Compound, System, Theory, O-H distance (breaking bond) [Å], O-H Mayer bond order (breaking bond), Rh-O distance (forming bond) [Å], Rh-O Mayer bond order (forming bond), Rh-H distance (forming bond) [Å], Rh-H Mayer bond order (forming bond)
the transition state of the gas-phase oxidative addition Rh(acac)(cod) + CH3OH → RhH(CH3O)(acac)(cod), "singlet path; acac: acetylacetonate, cod: 1,5-cyclooctadiene", ωB97X-D3(BJ), 1.49, 0.29, 2.07, 0.49, 1.56, 0.62